Computed values

Calculations on a neutral S interstitial in InS (space group P-6m2) (32-atom cell, In-rich) with PBEsol+D3(BJ) (remark: doubtful: it includes the strain energy of another functional's geometry) yield a defect formation enthalpy ΔH_f of 2.40 eV.
With DFT (PBE), we obtain for a neutral Al vacancy defect in AlTi4GeC2 (space group #187) (-1.2% biaxial strain in the (0001) plane of the ordered structure, 32-atom supercell, referenced to the pure elements) a defect formation enthalpy ΔH_f of 2.99 eV.